Simulation summary

Compound, Space group, Functional, ΔEf [eV per atom]
As3BiRu2, "Pm, #6", PET-MAD-S 1.6 (machine-learned potential), -0.23